First-principles data

## orthorhombic SbAlBP$_3$ (Imm2)
rSCAN results
density of states within about 0.2 eV of the Fermi level: 0.181 states/eV per atom

## orthorhombic YWO$_4$ (Cmmm), +1.5% biaxial strain in the (010) plane
TASK results
density of states within about 0.2 eV of the Fermi level: 0.404 states/eV per atom

## monoclinic FeTi$_2$Te$_4$ (C2/m)
HSEsol+SOC results
density of states within about 0.2 eV of the Fermi level: 0.491 states/eV per atom

## orthorhombic Ni$_5$PdSi$_3$ (Amm2)
PBEsol results
density of states within about 0.2 eV of the Fermi level: 0.303 states/eV per atom

## cubic lithium peroxide (Fm-3m)
LDA results
density of states within about 0.2 eV of the Fermi level: 1.178 states/eV per atom
mean Fermi velocity: 2.662 10⁵ m/s
energy relative to the P63/mmc structure: 529.8 meV/atom

## cubic CsRbLaRuO$_6$ (F-43m)
BLYP results
density of states within about 0.2 eV of the Fermi level: 0.568 states/eV per atom

## tetragonal TiNbAs (P4/nmm), on the lattice of TiNbSb
SCAN+rVV10 results
density of states within about 0.2 eV of the Fermi level: 0.654 states/eV per atom

## triclinic barium monogermanide (P-1)
r²SCAN results
density of states within about 0.2 eV of the Fermi level: 0.462 states/eV per atom
shear modulus (Hill average): 12.67 GPa
Young's modulus (Hill average): 33.35 GPa
Poisson's ratio (Hill average): 0.316
longitudinal speed of sound in a polycrystal: 2.904 km/s
transverse speed of sound in a polycrystal: 1.506 km/s

## hexagonal NbAg$_2$ (P6/mmm)
SCAN results
density of states within about 0.2 eV of the Fermi level: 0.274 states/eV per atom
mean Fermi velocity: 5.396 10⁵ m/s

## V5Pd (P4/mmm), -0.8% biaxial strain in the (001) plane
PBEsol results
density of states within about 0.2 eV of the Fermi level: 1.109 states/eV per atom
energy relative to the unstrained cell: 1.662 meV/atom
mean in-plane stress, positive in tension: -2.184 GPa

## cubic Cr$_7$Ge (Pm-3), +2% biaxial strain in the (111) plane, other dimensions held
HSE06 results
density of states within about 0.2 eV of the Fermi level: 0.472 states/eV per atom
energy relative to the unstrained cell: 15.83 meV/atom
mean in-plane stress, positive in tension: 10.57 GPa

## tetragonal TiNb$_2$Mn$_3$ (P4/mmm), +3.6% uniaxial strain along [001]
r²SCAN results
density of states within about 0.2 eV of the Fermi level: 0.526 states/eV per atom
spin polarisation near the Fermi level: -45.73 %
largest spin moment on one atom: 0.788 μB
uniaxial stress, positive in tension: 10.84 GPa